First-principles data

With PBEsol, we obtain for the Pb_Mn defect in full-Heusler AlCo₂Mn (Pb doping level: 25%) a density of states within about 0.4 eV of the Fermi level of 0.625 states/eV per atom, a spin polarisation near the Fermi level of 55.19 %, a net spin moment of the cell of 13.04 μB and a largest spin moment on one atom of 2.680 μB.
Calculations on Pd₃CaSr₂Sb₄ in C222 with HSE06 yield a density of states within about 0.4 eV of the Fermi level of 0.362 states/eV per atom.
Calculations on the Cd_Ca defect in Zn₂Ca₂Sr in P4/mbm (Cd doping level: 12.5%) with HISS yield a density of states within about 0.4 eV of the Fermi level of 0.585 states/eV per atom.
With MVS, we obtain for the La_Y defect in AlYGe in I4/mmm (site fraction 1/10) a density of states within about 0.4 eV of the Fermi level of 0.337 states/eV per atom.